Sr2Cs2PAs (space group P4mm) was studied in r²SCAN, where its calculated energy band gap equals 1.54 eV. Within r²SCAN, TlHgAsSe (space group R3m) is found to have a crystal density of 7.661 g/cm³, a mean nearest-neighbour distance of 2.655 Å, a unit-cell parameter a of 4.408 Å, a c of 21.59 Å and an average of the 4 shortest interatomic distances from the Tl site of 2.697 Å.